[r2SCAN+D4] NaAlS2 (R-3m) (remark: doubtful): orientationally averaged effective hole mass (harmonic average) = 0.797 m0
[DFT-PBEsol] Bi2BrSe4Tm (#123): atomic volume = 28.3 Å³ per atom
[DFT-r2SCAN] Si3Sn (#115), at 1 GPa (remark: without LO-TO splitting): ω_max(Γ) = 466 1/cm
[DFT-HSE06] InScTe (#129): atomic volume = 30.9 Å³ per atom
[DFT-HSE06] BiCoS (#31), +0.75% equibiaxial strain in (010) (remark: doubtful): computed direct band gap = 0.588 eV
[DFT-PBEsol] Cu3Si2 (#166), +1.12% shear deformation between [0001] and [1-100] (remark: without LO-TO splitting): ω_max(Γ) = 342 1/cm
[M06-SX] In2IrLi (#225), keeping the IrRhIn2 lattice: density of states within about 0.2 eV of the Fermi energy = 0.264 states/eV per atom, mean Fermi speed = 12.46 10⁵ m/s
[DFT-PBEsol] AcClSe (#216): atomic volume = 30.2 Å³ per atom